First-principles data

At the PBEsol ΔSCF on r2SCAN geometries level, N on O's site next to Ta on Sn's site in rutile SnO2 [P42/mnm] (charge 0, atom: Ta with 1 N at 1.89 Å and 5 O at 2.01 to 2.15 Å, part of the defect) (remark: such values missed their lab check, which had only other elements; the frozen core may make Ta's shifts 10 to 20% too large) shows a core-level Ta 4f binding-energy shift (relative to Ta on Sn's site at charge +1) of -1.13 eV.